Computed values

## L12 TiNi<sub>3</sub> (Pm-3m)
PBEsol results
formation energy per atom: -0.50 eV per atom
experimental value: TiNi3 (P63/mmc): formation enthalpy -140.3 kJ/mol